| formula | symmetry | functional | result |
|---|---|---|---|
| rhombohedral CsMoReO7 | R3 | DFT-HSE06 | computed band gap Eg 4.74 eV |
| tetragonal LiTi2Si2 | P4/mbm | DFT-r2SCAN | ΔHf -0.49 eV atom⁻¹ |